First-principles data

At the r2SCAN on r2SCAN+rVV10 geometries level, an O atom (in C13H17HfO; bonded to C and Hf, and to Hf of the surface) of the adsorbed product of the step O-H* + Hf(MeCp)2Me(OMe) → O-Hf(MeCp)2(OMe)* + CH4 on hydroxylated monoclinic HfO₂ (-111) facet with 2.3 terminal OH and 2.3 μ-OH groups per nm² (0.76 nm⁻² coverage) (remark: the product may have lower forms) shows a Bader charge on O in the ground state of -1.23 e, a final-state Bader charge of O, including the core-hole charge of -0.73 e and a number of electrons gained by the adsorbate on core-hole formation from Bader analysis, which overestimates the charge transfer of 0.18. According to r2SCAN ΔSCF, an O atom (neighbours Ga at 2.00 Å (which has 5 O), In at 2.11 Å (4 O), Zn at 2.14 Å (4 O), In at 2.26 Å (5 O); 2.76 Å from the defect) at an O vacancy (charge +2; the missing O was bonded to 2 In, 1 Ga and 1 Zn; nearest metals Ga at 2.0 Å, Zn at 2.0 Å, In at 2.2 Å, In at 2.7 Å and In at 2.8 Å) in amorphous InGaZnO4 of low density (5.53 g/cm³) (remark: not checked against measurements; a learned potential made the glass; without the cell's charged background, about 0.2 eV higher per unit of positive charge) has a core-electron binding energy shift ΔCEBE of O 1s from the O mean in the defect-free film of 0.38 eV. According to r2SCAN+rVV10, SiCl₄ adsorbate on OCH₃-modified α-cristobalite SiO₂(101) (OCH₃: 4.9 nm⁻²) (intact molecule, surface coverage 0.61 nm^-2) (remark: distant slab atoms move, so it may depend on the cell's size; at best metastable, as a reacted form is lower in r2SCAN+rVV10) has an E_def,surf of 0.14 eV, an E(adsorbate in adsorbed geometry) − E(relaxed free adsorbate) of 0.01 eV, an adsorbate-surface interaction energy E_int at the adsorbed geometry of -0.54 eV, a ΔE_c,nl on adsorption (nonlocal dispersion term) of -0.37 eV, a zero-point energy change upon adsorption (ΔZPE) of 0.01 eV and an ω_max of the adsorbate (harmonic) of 617 cm⁻¹. At the harmonic transition-state theory on RPBE//rev-vdW-DF2 level, CH₃C(O)O* dissociation to CH₂C(O)O* + H* at the (10-15) surface of ruthenium shows a log₁₀ of the forward rate constant k_f (s⁻¹) at 200 °C of -1.7, a log₁₀ of the forward rate constant k_f (s⁻¹) at 300 °C of 0.7, a log₁₀ of the forward rate constant k_f (s⁻¹) at 400 °C of 2.3 and a log10 of the backward rate constant in site⁻¹ s⁻¹ at 300 °C and unit coverages of 6.3.